Ge₂Sb₂Se₅ (space group P3̄m1) was studied in r²SCAN+rVV10, where its formation energy equals -0.2 eV per atom.
Cu2IrO5 (space group C2/c) was studied in r2SCAN, where its formation energy equals -0.7 eV per atom.
Within r2SCAN, a random mixed crystal of Lu₀.₂₀₈Sc₁.₇₉₂O₃ (space group Ia3̄) is found to have a formation energy of -3.9 eV per atom.
ZnPt₃O₆ (zinc platinum oxide) (space group Cmmm) was studied in r2SCAN, where its formation energy equals -0.9 eV per atom.